Computed values

At the r2SCAN on HSE06 geometries level, the complex formed by a substitutional Si impurity at the Hf site and the Cu interstitial in monoclinic HfO2 (charge +2, spin 1/2, about C1 symmetry, nucleus: O with 1 Cu at 1.92 Å and 3 Hf at 2.13 to 2.17 Å, 1.92 Å from the atom with the most spin) shows a quadrupole coupling eQVzz/h of ¹⁷O of -3.07 MHz and a net spin on the atom (in its Voronoi cell) of 0.084 electrons.
At the r2SCAN on HSE06 geometries level, the complex formed by a substitutional F impurity at the O site and a substitutional Sc impurity at the Mg site in periclase (MgO) (charge +1, spin 1/2, about C2v symmetry, nucleus: O with 6 Mg at 2.08 to 2.15 Å, 3.63 Å from the atom with the most spin, mean of 4 alike) shows a quadrupole coupling eQVzz/h of ¹⁷O of 0.40 MHz and a net spin on the atom (in its Voronoi cell) of 0.002 electrons.
According to r2SCAN on HSE06 geometries, the complex formed by a substitutional F impurity at the O site and a substitutional W impurity at the Hf site in ordered Hf0.5Zr0.5O2 (Pc, no. 7) (polar orthorhombic phase, Hf and Zr in alternate (001) planes, charge 0, spin 3/2, on the O site with 2 Hf and 1 Zr at a mean 2.11 Å, about C1 symmetry, nucleus: O with 1 Hf at 2.04 Å and 2 Zr at 2.04 to 2.15 Å, 2.8 Å from the atom with the most spin) has a quadrupole coupling eQVzz/h of ¹⁷O of -1.03 MHz and a net spin on the atom (in its Voronoi cell) of 0.040 electrons.
According to r2SCAN on HSE06 geometries, the complex formed by a substitutional Li impurity at the Ga site and a substitutional Ti impurity at the Ga site in beta-Ga2O3 (charge +1, spin 1, on the Ga site with 4 O at a mean 1.84 Å and the Ga site with 6 O at a mean 2.00 Å, about C1 symmetry, nucleus: O with 3 Ga at 1.85 to 2.01 Å, 3.93 Å from the atom with the most spin) has a quadrupole coupling eQVzz/h of ¹⁷O of 1.99 MHz and a net spin on the atom (in its Voronoi cell) of 0.198 electrons.
At the PBEsol on HSE06 geometries level, a substitutional Nb impurity at the Zr site in m-ZrO2 (charge 0, spin 1/2, about C1 symmetry, nucleus: O with 1 Nb at 2.00 Å and 2 Zr at 2.10 to 2.15 Å, 2.0 Å from the atom with the most spin) (remark: the sign means little, as η is near 1) shows a quadrupole coupling eQVzz/h of ¹⁷O of 1.44 MHz.
At the r2SCAN on HSE06 geometries level, Cl on O's site next to Y on Al's site in α-Al2O3 (R-3c) (charge 0, spin 1/2, about C1 symmetry, nucleus: O with 4 Al at 1.86 to 1.99 Å, 3.13 Å from the atom with the most spin) (remark: this charge is never the stable one) shows a quadrupole coupling eQVzz/h of ¹⁷O of 1.97 MHz and a net spin on the atom (in its Voronoi cell) of 0.042 electrons.
According to DD-PBE0 on HSE06 geometries, the complex formed by a substitutional Ti impurity at the Hf site and a missing O atom in hafnon (HfSiO4) (charge +1, spin 1/2, about Cs symmetry, nucleus: O with 1 Si at 1.62 Å, 1 Ti at 2.07 Å and 1 Hf at 2.29 Å, 2.07 Å from the atom with the most spin, mean of 2 alike) (remark: the sign means little, as η is near 1) has a quadrupole coupling eQVzz/h of ¹⁷O of -3.05 MHz.
According to PBEsol on HSE06 geometries, Os on Ti's site in rutile TiO2 (P42/mnm) (charge +3, spin 1/2, about D2h symmetry, nucleus: O with 3 Ti at 1.93 to 2.00 Å, 3.5 Å from the atom with the most spin, mean of 4 alike) (remark: the sign means little, as η is near 1) has a quadrupole coupling eQVzz/h of ¹⁷O of 0.85 MHz.